| Formula | System | Method | Remark | ΔE_vac (adsorbate-covered minus adsorbate-free surface) [eV] |
|---|---|---|---|---|
| am-SiO2 with a surface OH concentration of 4.1 per nm² | intact adsorbed Hf(NEtMe)4, coverage 0.69 per nm² | r2SCAN on r2SCAN+rVV10 geometries | one small patch, and a learned potential made the glass; the surface is metastable, as it has a lower form; at best metastable, as a reacted form is lower | -0.65 |